Computed values

Task: estimate the r2SCAN+rVV10 result for (C4H6O2N2)(C4H4O4) (P-1).
Answer: distance to the next valence band 0.01 eV

Q: What does r2SCAN+rVV10 give for monoclinic SrS₂ (No. 15)?
A: The distance to the next valence band is 0.22 eV.

Q: What does r²SCAN give for monoclinic Ba₂LaNbO₆ (No. 14)?
A: The distance to the next valence band is 0.00 eV.

Task: estimate the r²SCAN result for Li2GeSiS4 (Pmn21).
Answer: distance to the next valence band 0.00 eV

Q: What does r²SCAN give for triclinic RhSi₃As₂ (No. 1)?
A: The distance to the next valence band is 0.45 eV.

Task: estimate the r²SCAN result for orthorhombic TbErAg₂Se₄ (No. 35).
Answer: distance to the next valence band 0.38 eV

Task: estimate the r2SCAN+rVV10 result for triclinic C₁₈H₁₂Cl₂N₂O (No. 2).
Answer: distance to the next valence band 0.07 eV

Q: What does r2SCAN+rVV10 give for CsK2I3 (Immm)?
A: The distance to the next valence band is 0.00 eV.